{"formula": "Zn3S2Se", "sg": "#156", "case": "(11-20) plane strained biaxially by +2.4%, remaining dimensions unchanged", "xc": "PBE+D3(BJ)", "CBM effective mass [m_e]": 0.13}
{"formula": "Ba2TiOF6", "sg": "#9", "case": "under uniaxial strain of -3% in the [010] direction", "xc": "PBEsol", "remark": "doubtful", "CBM effective mass [m_e]": 5.88}
{"formula": "chalcopyrite-type ZnSiP2", "xc": "PBEsol", "CBM effective mass [m_e]": 0.34, "measured": "electron mass 0.11 m_e"}
{"formula": "Al6P5As", "sg": "P3m1", "xc": "PBEsol", "CBM effective mass [m_e]": 0.32}
{"formula": "In3GaSe2S2", "sg": "#156", "case": "-3% isotropic strain within the (0001) plane", "xc": "PBE+D3(BJ)", "CBM effective mass [m_e]": 0.14}
{"formula": "tetragonal LiH2N", "xc": "r2SCAN", "CBM effective mass [m_e]": 0.55}
{"formula": "BeZnSeTe", "sg": "P3m1", "xc": "mBJ", "CBM effective mass [m_e]": 0.28}
{"formula": "Cu2WS2Se2", "case": "ultrathin sheet, in-plane strain: +1.6%, biaxial", "xc": "PW91", "CBM effective mass [m_e]": 1.11}
{"formula": "In8P7As", "sg": "#8", "case": "-2% isotropic strain within the (010) plane", "xc": "PBE", "CBM effective mass [m_e]": 0.04}
{"formula": "GeSi3O8", "sg": "#65", "case": "-1.5% isotropic strain within the (001) plane", "xc": "PBEsol", "CBM effective mass [m_e]": 0.44}
{"formula": "Bi2CoAlO6", "sg": "#146", "xc": "vdW-DF-C09", "CBM effective mass [m_e]": 0.91}
{"formula": "Cd4ZnSe5", "sg": "#119", "case": "under uniaxial strain of +0.8% in the [001] direction", "xc": "r2SCAN", "CBM effective mass [m_e]": 0.10}
{"formula": "InAlO3", "sg": "#155", "xc": "r2SCAN", "CBM effective mass [m_e]": 0.29}
{"formula": "CsPbBrCl2 perovskite", "sg": "#123", "xc": "PBE", "CBM effective mass [m_e]": 0.22}
{"formula": "ScTaO4", "sg": "P-4m2", "case": "on the lattice of YTaO4", "xc": "r2SCAN", "remark": "doubtful", "CBM effective mass [m_e]": 0.73}
{"formula": "SnHf2SiO8", "sg": "#35", "xc": "PBEsol", "CBM effective mass [m_e]": 0.46}
{"formula": "MgZnO2", "sg": "#166", "case": "under uniaxial strain of -1.2% in the [0001] direction", "xc": "LDA", "CBM effective mass [m_e]": 0.26}
{"formula": "Ba2CaTi3O9", "sg": "#38", "case": "(001) plane strained biaxially by +1.5%, remaining dimensions unchanged", "xc": "PBEsol", "CBM effective mass [m_e]": 0.87}
{"formula": "La4LuSc3O12", "sg": "P-1", "case": "+4.5% shear strain between [010] and [100]", "xc": "PBEsol", "CBM effective mass [m_e]": 1.38}
{"formula": "CsLiNiF6", "sg": "#216", "xc": "PBEsol", "CBM effective mass [m_e]": 3.28}
{"formula": "CdZnS2", "sg": "#8", "case": "ε = +1% along [001], all other strain components zero", "xc": "LDA", "CBM effective mass [m_e]": 0.14}
{"formula": "Ge2N2O", "sg": "#36", "case": "(010) plane strained biaxially by -3%, remaining dimensions unchanged", "xc": "PBE", "CBM effective mass [m_e]": 0.33}
{"formula": "PbBi2TiO6", "sg": "R3", "case": "+1% biaxial strain in the (0001) plane", "xc": "PBEsol", "remark": "doubtful", "CBM effective mass [m_e]": 0.91}
{"formula": "Pb2TeO5", "sg": "#15", "xc": "PBE", "CBM effective mass [m_e]": 0.48}